La2ScPt3Si4 in P-4m2, V_La^0, 30-atom simulation cell, with respect to the elemental phases by mBEEF (remark: doubtful: it includes the strain energy of another functional's geometry) → formation energy 5.1 eV